Calculated properties

WTcTe4 (space group P1)
functional: r2SCAN+rVV10
d_NN(W–Te): 2.62 Å
d_NN(Tc–Te): 2.64 Å